Simulation summary

Task: estimate the r2SCAN result for a statistically disordered mixed crystal of Mo0.375Hf0.625O2 (space group P2_1/c).
Answer: mean nearest neighbour distances (Hf–O) 2.14 Å and mean nearest neighbour distances (Mo–O) 2.10 Å

Q: What does r2SCAN with HSE06 band edges give for a Zn-for-Mg substitution in magnesium phosphide (space group Ia-3) (at the defect's most favorable μ limit)?
A: The formation energy with Fermi level at valence band top (charge +2) is 0.52 eV and the formation energy with Fermi level at valence band top (charge 0) is 0.24 eV.

Q: What does r2SCAN give for a (111)-oriented surface of orthorhombic dimolybdenum carbide (terminated by Mo over Mo, Mo and 2 C)?
A: The tensile surface stress averaged over directions is 2.0 N/m.

Task: estimate the r2SCAN with HSE06 band edges result for Mo on the Bi site in Mo5Bi14O36 (space group C2) (4c site (0.24, 0.0, 0.81), most favorable growth conditions for this defect) (remark: further charges may be stable).
Answer: formation energy with Fermi level at valence band top (charge +3) -5.41 eV, formation energy with Fermi level at valence band top (charge +2) -3.02 eV, formation energy with Fermi level at valence band top (charge +1) -0.13 eV, formation energy with Fermi level at valence band top (charge 0) 2.78 eV, formation energy with Fermi level at valence band top (charge -1) 5.44 eV and formation energy with Fermi level at valence band top (charge -2) 8.70 eV